Crystal & Symmetry & Case & Method & Remark & Result \\
\hline
CoCu3 & P-6m2 & (11-20) surface, 7.5 Å film & HSE06 & - & magnetization M 0.49 μB per atom \\
Ga$_2$AlSb$_3$ & P31m & Sn on the Al site, 1 in 6 & N12 & doubtful & substitution energy E$_{sub}$ 0.44 eV \\
Pt2Sn3 & P63/mmc & Sc substituting for Pt, 25% Sc & r2SCAN & - & unit-cell parameter a 4.355 Å; length of lattice vector c 13.85 Å; mean dopant-site bond length (CN = 8) 3.020 Å; atomic volume change ΔΩ/Ω$_0$ 5.296 % \\
orthorhombic zinc germanium nitride & Pna2$_1$ & (010) surface, 6.4 Å film & LAK & doubtful: it includes the strain energy of another functional's geometry & γ$_{surf}$ 1.84 J m⁻² \\
Y$_{25}$Sb$_5$Se$_{18}$Cl$_2$ & P1 & far pair & r2SCAN & doubtful: the reference from which the result counts may be unsound & pair association energy (negative favors association) -0.247 eV \\
Ti$_2$Ni & I4/mcm & (100) surface, 11.9 Å film & LDA & - & mean density of states in a window of roughly ±0.2 eV centred on E$_F$ 1.553 states/eV per atom \\
SrCu$_2$O$_3$ & Cmmm & Bi on the Sr site, 1 in 6 & HSE06 & - & mean density of states in a window of roughly ±0.4 eV centred on E$_F$ 0.258 states/eV per atom \\
Tl$_5$F$_3$Br$_2$ & C2/m & (010) surface, 8.6 Å film & HSE03+SOC & - & VBM depth below vacuum 5.83 eV \\
BaFe$_2$H$_6$ & - & (10$\bar{1}$1)-oriented film, about 9 Å thick (on the ordered crystal's own axes), with Cl for the outermost H & PBEsol & doubtful: the cells may differ in a second way, such as a distortion that only some of them made, so their differences needn't come from the stated change & vertical height h between the lowest and highest atoms 9.990 Å \\
YSc$_5$Ga$_2$N$_8$ & Cm & neutral vacant Ga site (5-fold site), 48-atom cell, from the pure elements & MACE-MPA-0 (machine-learned potential) & - & formation energy E$_f$ 2.73 eV \\
Cd$_4$Zn$_4$S$_5$Te$_3$ & P3m1 & Br on the S site (site 5 of 5), 1 in 15 & r2SCAN & doubtful & total spin magnetic moment of the cell 0.333 Bohr magnetons; maximum atom-resolved spin moment 0.020 Bohr magnetons \\
Mg$_2$Y$_3$Sc & P4/mmm & (101) surface, 13.9 Å film & HSE06 & doubtful: the cells may differ in a second way, such as a distortion that only some of them made, so their differences needn't come from the stated change & workfunction 3.24 eV \\